Calculated properties

Formula & Case & Theory & Remark & Result \\
\hline
(101) surface of α-cristobalite SiO₂ with OCH₃ at a coverage of 4.9 nm⁻² & surface C atom (bonded to 3 H, and to S of the adsorbate; 0.8 Å above the adsorbate-free surface's top heavy atom) beside reacted EtSH (split into C3H8S (with CH3 from the slab, with no bond to the surface) and H (on O)), surface coverage 0.61 nm⁻² & PBEsol ΔSCF on r2SCAN+rVV10 geometries & its lab check passed, but had no case like this; other products may be lower & C 1s binding energy (referenced to the vacuum level of the adsorbate-free surface, calibrated to one measured line) 290.13 eV \\
clean (110) surface of tantalum & C atom (in C3H9Si; bonded to 3 H and Si, and to Ta of the surface; one of 2 alike) of reacted SiMe3Cl (split into C3H9Si (on Ta) and Cl (on Ta)), surface coverage 0.81 nm⁻² & RPBE ΔSCF on r2SCAN+rVV10 geometries & its lab check passed, but had no case like this; other products may be lower & C 1s core-level binding energy (CLBE, Fermi-level reference, aligned to one measured peak) 283.96 eV \\
dimerized Si(100) (2×1) with a monolayer of F, one on each dimer atom & C atom (bonded to 3 H and C; one of 2 alike) of intact adsorbed AlMe2(OiPr), surface coverage 0.85 nm⁻² & r2SCAN ΔSCF on r2SCAN+rVV10 geometries & its lab check passed, but had no case like this; at best metastable, as a reacted form is lower & C 1s binding energy (referenced to the vacuum level of the adsorbate-free surface, calibrated to one measured line) 290.84 eV \\
β-Si₃N₄(0001) (6.0 OH/nm², 6.0 NH/nm²) & C atom (bonded to 3 H and Al; one of 3 alike) of intact adsorbed AlMe3, surface coverage 0.67 nm⁻² & HSE06 ΔSCF on r2SCAN+rVV10 geometries & its lab check passed, but had no case like this; the surface is metastable, as it has a lower form & C 1s binding energy (referenced to the vacuum level of the adsorbate-free surface, calibrated to one measured line) 288.50 eV \\